DFT results

Compound; Symmetry; Case; Method; Remark; Result
O2 Sn1 Zn1; P4mm; -; MACE-MPA-0+D3(BJ) (machine-learned potential); without LO-TO splitting; highest zone-center phonon frequency 532 cm⁻¹
ZrTaC2; P4/mmm; -0.8% biaxial strain in the (001) plane; DFT (PBE); -; "lattice constant a 3.219 Å; lattice constant c 4.577 Å; density 10.37 g/cm³; mean distance to the nearest neighbour 2.276 Å; shortest distance from Ta to its first shell of neighbours 2.276 Å; longest distance from Ta to its first shell of neighbours 2.288 Å"
Cr4 Mg1 S6; R-3; -; PET-OMat-S (machine-learned potential); without LO-TO splitting; highest zone-center phonon frequency 358 cm⁻¹
delta-hafnium nitride; -; uniaxially strained by -3% along [001], zero transverse strain; RPBE; -; "density of states within about 0.2 eV of the Fermi level 0.298 states/eV per atom; mean Fermi velocity 10.91 10⁵ m/s; energy relative to the unstrained cell 19.36 meV/atom; uniaxial stress, positive in tension -18.77 GPa"